aqueous species TeO(C2H4NO2)(OH)4⁻, octahedral, singlet, ligand bound by 1 amine N; ligand, in any protonation state: glycinate by ωB97M-V/SMD//B3LYP-D4 with 12 explicit outer waters => total intrinsic atomic orbital charge on the outer waters -0.30 e
free-standing Hf0.5Zr0.5O2 slab (parent phase: monoclinic P21/c, orientation: (-111), cation layers: 5), alternating Hf and Zr planes, 3 NH3 adsorbed per 44 Å² cell on each surface by PBEsol on r²SCAN+rVV10 geometries (remark: not checked against measurements; sensitive to the arrangement of H) => magnitude of the difference between its faces' vacuum levels 0.02 eV
gaseous C2H2, name: acetylene by binary-encounter-Bethe (BEB) theory on Hartree-Fock orbitals with an ωB97M-V threshold (remark: not checked against measurements) => electron-impact ionization rate coefficient (Maxwellian electrons, kT = 2 eV) 1e-16 m³/s, electron-impact ionization rate coefficient (Maxwellian electrons, kT = 3 eV) 9.2e-16 m³/s, electron-impact ionization rate coefficient (Maxwellian electrons, kT = 5 eV) 6.1e-15 m³/s, electron-impact ionization rate coefficient (Maxwellian electrons, kT = 10 eV) 3.1e-14 m³/s
a single Cu adatom on Pd(100) by RPBE (remark: the same calculation in r2SCAN+rVV10 missed its lab check on barriers; the slab's magnetism may be an artefact) => hopping diffusion barrier in the easiest direction 0.609 eV, barrier for exchange with a surface atom 0.756 eV
Ge–Ge bond-breaking reaction between water and GeH(SiH3)2-GeH3 (a cluster representing SiGe) under aqueous conditions, neat H₂O, direct path not via an adduct, 3 added explicit H₂O by LC-ωPBE-D3(BJ)/SMD//B3LYP-D4 (remark: this method missed its lab check; ωB97M-V's barriers for Ge and SiGe are far above those from measured etch rates) => Gibbs energy barrier at 25 °C (largest rise from the reactants or any minimum reached first) 205.4 kJ/mol, log10 of the Eyring rate per bond in s⁻¹ (25 °C, in pure water) -23.2
Mo(NH3)F3(ad) → Mo(NH2)(HF)F2(ad) step on the Mo/N termination of β-Mo2N(001) by optB88-vdW//rev-vdW-DF2 (remark: the same calculation in rev-vdW-DF2 missed its lab check) => activation barrier from the adsorbed reactant 1.15 eV
gaseous Rh(EtCp)⁻, anion of: (ethylcyclopentadienyl)rhodium by ωB97M-V//ωB97X-D3(BJ) => ground-state spin multiplicity 4
acid ionization [ZnCl2(H2O)2](aq) ⇌ H⁺(aq) + [ZnCl2(OH)(H2O)]⁻(aq) by ωB97M-V/SMD//B3LYP-D4 with 12 explicit outer waters (remark: this method missed its lab check; the method's mean absolute error on like measurements is 1.6 log units) => pKa at 25 °C 9.2, standard Gibbs energy of reaction at 25 °C 52.2 kJ/mol